Computed values

## aqueous [SiO(C2H2O3)(OH)2]²⁻, tetrahedral, singlet, ligand bound by 1 alcohol O; ligand, in any protonation state: glycolate
B3LYP-D4/C-PCM with no outer waters results
bond length from Si to the ligand's alcohol O: 1.681 Å
bond length from Si to oxo: 1.572 Å
shortest bond length from Si to hydroxide: 1.663 Å
longest bond length from Si to hydroxide: 1.672 Å